Hg2STe in P3m1 (on the lattice of Cd2STe) was studied in hybrid DFT (HSE06), where its theoretical bandgap energy equals 0.00 eV. Within DFT (PBEsol), tetragonal Ni₃PtRu₄ in P4/mmm, No. 123 is found to have a theoretical bandgap energy of 0.00 eV. Within DFT (PBEsol), paraelectric LN in R-3c, No. 167 ((11-20) plane strained biaxially by -3%) is found to have a theoretical bandgap energy of 2.46 eV. In experiments on unstrained LiNbO3 (trigonal, R3c), the band gap is 4.0 eV. monoclinic AlIn₂N₄Y in Cm, No. 8 was studied in GW (G0W0@PBE), where its theoretical bandgap energy equals 1.30 eV. Within r2SCAN+SOC, tetragonal CuGaN₂Rb in P-4m2, No. 115 is found to have a theoretical bandgap energy of 0.00 eV. orthorhombic GeSiTaZr in Pmm2, No. 25 (+1% (010) biaxial strain, out-of-plane dimension fixed) was studied in DFT (PBEsol), where its theoretical bandgap energy equals 0.00 eV. trigonal MoO₉W₂ in P-3m1, No. 164 (+1.5% strain applied along the [0001] axis) was studied in HSE06@PBE, where its theoretical bandgap energy equals 1.92 eV. Ga3PAs2 in P3m1 (+0.5% biaxial strain in the (0001) plane) was studied in PBE0@PBE, where its theoretical bandgap energy equals 1.90 eV. Within GW (G0W0@PBE), tetragonal Cd₂STe in P-4m2, No. 115 is found to have a theoretical bandgap energy of 1.10 eV. Ti2Co2GeSi in P-6 (-1.5% uniaxial strain along [0001]) was studied in DFT (r2SCAN), where its theoretical bandgap energy equals 0.00 eV. willemite-II Si3N4 in I-43d (+1% uniaxial strain along [111]) was studied in GFN1-xTB (tight binding), where its theoretical bandgap energy equals 4.56 eV. Experiment gives unstrained Si3N4 (amorphous) a band gap of 5.0 eV (298 K). tetragonal FeGe₂LaPt in I-4m2, No. 119 was studied in DFT (PBEsol), where its theoretical bandgap energy equals 0.00 eV. Within B3LYP, rhombohedral Cd₂Pb₂S₅Sn in R3m, No. 160 is found to have a theoretical bandgap energy of 1.51 eV. Within HSE06@PBE, Na2HCl in R-3m (+3% biaxial strain in the (0001) plane) is found to have a theoretical bandgap energy of 4.93 eV. Within DFT (PBEsol), monoclinic CoGe₄Ni₂Ru in Pm, No. 6 is found to have a theoretical bandgap energy of 0.00 eV. Within DFT (PBEsol), FeB-type titanium monosilicide (+1.6% strain applied along the [010] axis) is found to have a theoretical bandgap energy of 0.00 eV. In the lab, unstrained TiSi (Pnma) shows a band gap of 0 eV (metallic, no gap).